Simulation summary

compound & symmetry & system & functional & result \\
\hline
SrCdAsF & P4/nmm, No. 129 & temperature: 300 & Boltzmann equation in PET-MAD, on a structure that the potential relaxed and DFT didn't & κ$_{C}$/(κ$_{P}$ + κ$_{C}$) at 300 K (phonon BTE, ML potential) 5 %; MLIP-BTE ratio of four-phonon to total scattering for heat-conducting modes at T = 300 K 7 %; phonon mean free path at 50% cumulative lattice thermal conductivity at 300 K (BTE, machine-learning potential) 17.4 nm \\
MgMn$_{2}$As$_{2}$ & P-3m1, No. 164 & - & HSE06 & theoretical smallest direct band-gap energy E$_{g}$,dir 1.83 eV \\